Computed values

WC+SOC gives NpCl3 (P63/m) a maximum local spin moment of 3.415 μB.
PET-MAD-S 1.6 (machine-learned potential) predicts that SrPb2N2 (P-3m1) has an average volume per atom of 22.2 Å³ per atom.
PET-OMat-S (machine-learned potential) predicts that Ca2NiSi3 (P-62m) has a C44 of 25.12 GPa, a VRH Poisson's ratio of 0.312, a speed of sound (longitudinal, polycrystalline) of 5.441 km s⁻¹, a transverse elastic wave velocity in the polycrystal of 2.846 km s⁻¹ and a Debye characteristic temperature from elastic data of 350.4 K.
PET-MAD-S 1.6 (machine-learned potential) gives K2CdSiTe4 (I-42m) (+1% biaxial strain in the (110) plane) an average volume per atom of 33.7 Å³ per atom.
hybrid DFT (HSE06) predicts that monoclinic Ba2BiTaO6 (-3% (010) biaxial strain) (remark: doubtful) has an electron effective mass of 0.51 m₀.
hybrid DFT (HSE06) gives Ge3Si2C (P3m1) ([0001] axis strained by +3%, remaining dimensions unchanged) a computed band gap of 0.00 eV.
DD-r²SCANH gives ordered AlP0.5As0.5 (Pmn21) (-1.2% [010] uniaxial strain) a computed Eg (direct) of 2.487 eV.
PET-OMat-S (machine-learned potential) gives MgMo5Se8 (F-43m) a lowest zone-centre optic mode frequency (negative when imaginary) of 64.87 cm^-1.